According to TASK, an O vacancy near the interface of amorphous La2O3 on amorphous HfO2 (3.5 Å into the amorphous La2O3 from interface 2, at a site bonded to 4 La) (remark: one site in one model; shallow levels aren't counted; a nearby site is lower; a lower state of another sort isn't counted; includes a wider rearrangement of the stack; a lower structure may be missing) has an energetically favored charge state with the Fermi level at the top of the valence band of amorphous La2O3 of 2 e and a stable charge state at the CBM of amorphous La2O3 of 0.00 e.